Computed values

thermal ALD of TiN on N/Ti-terminated TiN(100) from TiBr4, then (CH3)3CNH2, doses: 10 Pa for 2 s then 100 Pa for 10 s, with 5 s purges / a mean-field microkinetic model on r²SCAN+rVV10//rev-vdW-DF2 (worse than guessing on published processes) (remark: this model missed its lab check; the model lacks some of a nitride's states, so a lack of growth may be false; no growth of TiN; that may be false, as this functional puts deposition too far uphill) / net N growth per cycle (400 °C) 0.00 atoms/nm² / net Ti growth per cycle (400 °C) 0.00 atoms/nm²
thermal ALD of TaN on N-terminated ε-TaN(10-11) from TaBr5, then (CH3)3CNH2, doses: 10 Pa for 2 s then 100 Pa for 10 s, with 5 s purges / a mean-field microkinetic model on optB88-vdW//rev-vdW-DF2 (worse than guessing on published processes) (remark: this model missed its lab check; the model lacks some of a nitride's states, so a lack of growth may be false; no growth of TaN, with solid C favoured; that may be false, as this functional puts deposition too far uphill) / net N growth per cycle (400 °C) -0.076 atoms/nm² / net Ta growth per cycle (400 °C) -0.076 atoms/nm²